DFT results

Co4PtNi (space group P6/mmm), at 3 GPa; MS-B86bl; density of states within about 0.2 eV of the Fermi energy: 0.732 states/eV per atom; degree of spin polarisation around EF: -62.03 %; maximum spin magnetic moment on a single atom: 1.987 μ_B
Au1 Ga1 O2 (space group R-3m); DFT-PBEsol; density of states within about 0.2 eV of the Fermi energy: 0.087 states/eV per atom; Hill-averaged shear modulus GH: 58.65 GPa; VRH Young's modulus: 158.2 GPa; stiffness matrix element C11: 255.4 GPa; stiffness matrix element C12: 102.8 GPa; stiffness matrix element C13: 114.0 GPa